Simulation summary

BeTlCl3 in C2/m, #12
functional: r²SCAN
V/N: 25 Å³ per atom

CaCu2Zn2 in I4/mmm, #139, (100) surface plane, 4.1 Å slab
functional: SevenNet-0 (machine-learned potential)
E_surf: 0.8 J m-2

KZnP in P-6m2, #187, (11-20) surface plane, 6.0 Å slab
functional: HSE
computed smallest direct gap: 1.625 eV

MgPd14Sb in P4/mmm, #123, indium substitutional on palladium (site 1 of 5), 1/28 substitution
functional: OFR2
remark: doubtful: it includes the strain energy of another functional's geometry
energy of substitution: -1.8 eV

NaAgIn2Te4 in I-42m, #121, tin substitutional on indium, 1/10 substitution
functional: GGA-PBEsol
remark: doubtful: the k-mesh, or the interpolation on it, may be too coarse
total spin magnetic moment of the cell: 0.247 μ_B
maximum site-projected spin moment: 0.034 μ_B

Rh2In2Sn in P4/mbm, #127, germanium substitutional on tin, 1/6 substitution
functional: r²SCAN
density of states within about 0.4 eV of the Fermi energy: 0.426 states/eV per atom

Ag2PO4 in I4/mmm, #139
functional: mBEEF
density of states within about 0.4 eV of the Fermi energy: 0.395 states/eV per atom

L12 Ni3Ge, (111) surface plane, 8.1 Å slab
functional: r²SCAN
E_surf: 1.8 J m-2

MnB in I41/amd, Ti substituting for Mn, 1 in 16
functional: GGA-PBEsol
density of states within about 0.4 eV of the Fermi energy: 0.720 states/eV per atom
spin polarization near the Fermi level: 24.15 %
total spin magnetic moment of the cell: 20.75 μ_B
maximum site-projected spin moment: 1.615 μ_B

TaSe4 in P4/mcc, #124
functional: GAM
density of states within about 0.2 eV of the Fermi energy: 0.257 states/eV per atom

AlPtNi12Cu2 in I4/mmm, #139
functional: EAM (force field)
isotropic shear modulus μ (Hill approximation): 71.47 GPa
Young's modulus (Voigt–Reuss–Hill average): 187.7 GPa
highest Γ-point phonon frequency of the simulation cell: 355.3 cm-1
energy relative to the composition-weighted average of PtNi6Cu and AlNi6Cu in their P4/mmm forms: 4.869 meV per atom
VRH Poisson's ratio: 0.313
polycrystalline longitudinal elastic wave velocity vl: 5.223 km s⁻¹

SrAg2Te2 in I4/mmm, #139
functional: rSCAN
average electron effective mass: 0.24 m_e

MgS2C2O6F6 in R-3, #148, two-dimensional (2D) nanosheet, N = 2 layers
functional: HSE06+D3
computed smallest direct gap: 8.895 eV

Ca2CoWO6 in Fm-3m, #225
functional: DFT-LDA
density of states within about 0.4 eV of the Fermi energy: 0.380 states/eV per atom
spin polarization near the Fermi level: -51.50 %
maximum site-projected spin moment: 2.505 μ_B

Au4Cu2Li3 in C2/m, #12
functional: HSE
density of states within about 0.4 eV of the Fermi energy: 0.215 states/eV per atom

Mg2ZrRh in I4/mmm, #139, (100) surface plane, 8.6 Å slab
functional: r²SCAN
E_surf: 1.3 J m-2